First-principles data

HSE06 hybrid DFT run on rhombohedral PbZrCa2O6 in R3, #146, neutral Pb_{i}, 40-atom simulation cell finished: largest shift of a host atom = 0.788 Å
r2SCAN meta-GGA run on tetragonal ZnCuBa2O4 in P4/mmm, #123, neutral H_{i}, 32-atom simulation cell finished: largest shift of a host atom = 0.388 Å